compound; space group; system; theory; remark; net spin moment of the cell [μB]; largest spin moment on one atom [μB]
CdI2-type HfSe2; -; Sb_{Se}, 1-in-18 replacement; LDA; doubtful; 0.001; 0.000
willemite-II Si3N4; -; Ge_{N}, 1-in-16 replacement; SCAN; -; 1; 0.312
trigonal W3MoSe6Te2; No. 156; Cl_{Te} (site 2 of 2), 1-in-8 replacement; r²SCAN+rVV10; doubtful; 0.125; 0.024
orthorhombic Ta2O5 (tantalum oxide); No. 65; N_{O} (site 3 of 3), with 20% nitrogen; TPSS; -; 1; 0.537